formula & case & theory & remark & minimum H ion energy to give the threshold recoil (for any lasting damage) [eV] & minimum He ion energy to give the threshold recoil (for any lasting damage) [eV] & minimum B ion energy to give the threshold recoil (for any lasting damage) [eV] & minimum F ion energy to give the threshold recoil (for any lasting damage) [eV] & minimum Ar ion energy to give the threshold recoil (for any lasting damage) [eV] & minimum As ion energy to give the threshold recoil (for any lasting damage) [eV] \\
\hline
GaInO4Zn & O PKA, layered Ga/Zn-ordered structure (b < a < c), PKA bonded to 1 Ga and 3 In, 182-atom supercell at 0 K, recoil along [1 -0.25 -0.31], 65° from aiming at a bonded neighbour, passing 0.7 Å from the O atom 4.5 Å ahead & r²SCAN molecular dynamics & this method missed its lab check in oxides; may be off, as a trajectory didn't conserve energy well; may depend on the k-points and the cell's size; from the kinematics of one head-on collision with a free atom & 56.0 & 19.5 & 13.0 & 12.6 & 15.3 & 21.6 \\